{"formula": "amorphous SiO2 with 4.1×10¹⁴ OH/cm²", "case": "reaction O-H* + AlMe2(OiPr) → O-AlMe(OiPr)* + CH4 (AlMe2(OiPr) = isopropoxodimethylaluminium), supercell area 1.45 nm², p_gas = 10 Pa", "xc": "transition-state theory on r²SCAN+rVV10", "remark": "this method missed its lab check on sticking probabilities; one patch of a glass that a learned potential made; the adsorbed and transition states count from slightly different forms of the surface; the slab has a lower form; with estimated vibrations", "log10 of the net rate per site in s⁻¹, ignoring competing reactions (150 °C)": 4.3, "log10 of the net rate per site in s⁻¹, ignoring competing reactions (250 °C)": 4.3, "log10 of the net rate per site in s⁻¹, ignoring competing reactions (350 °C)": 4.3, "log10 of the net rate per site in s⁻¹, ignoring competing reactions (450 °C)": 4.1}
{"formula": "c-Si", "case": "interstitial As atom (As(i)), net magnetization 0 μB (q = +1), 1 μB (q = 0)", "xc": "DD-r²SCAN", "remark": "such values missed their lab check", "relaxation energy (charge +1, from the geometry of charge 0) [eV]": 0.26, "relaxation energy (charge 0, from the geometry of charge +1) [eV]": 0.34}
{"formula": "SiF4 adsorbate on Ru(0001)", "xc": "rev-vdW-DF2", "longest F-Si bond length within the adsorbate [Å]": 1.58}
{"formula": "A15 Mo3Si", "case": "crystal structure from r2SCAN", "xc": "r²SCAN + spin-orbit coupling + Boltzmann transport with a constant mean free path", "remark": "the same calculation in r2SCAN missed its lab check; the mean Hall coefficient's sign depends on the scattering that is assumed", "ordinary weak-field Hall coefficient at 295 K (negative if electron-like) [×10⁻¹⁰ m³/C]": -0.504}